Computed values

With AM05, we obtain for Ni at the Co position in cobalt ditelluride (space group Pnnm, orthorhombic) (1 in 8) (remark: doubtful: it includes the strain energy of another functional's geometry) a substitution energy E_sub of 0.1 eV.